Computed values

Al1 B1 N2 (#6), +2.4% (100) biaxial strain | DFT (LDA) | theoretical band gap: 1.52 eV
L21 Ru2MnGa | DFT (LDA) (remark: not the ground state) | net magnetic moment μ: 0.54 μB/atom
C1 F2 N2 Sr2 (#164) | SevenNet-l3i5 (machine-learned potential) | VRH shear modulus G: 20.32 GPa | aggregate Young's modulus Y (VRH): 54.66 GPa | C11: 87.52 GPa | C12: 35.32 GPa | C13: 43.81 GPa | C33: 113.8 GPa
Al1 Br6 Ge1 Rb1 (#149) | DFT (r2SCAN) | E_form: -1.30 eV atom⁻¹